## ordered In0.25Ga0.75Se0.75S0.25 in P3m1, As on the Se site (site 1 of 3), 1 in 12
PET-OMat-S+D3(BJ) (machine-learned potential) results
substitution energy: 1.39 eV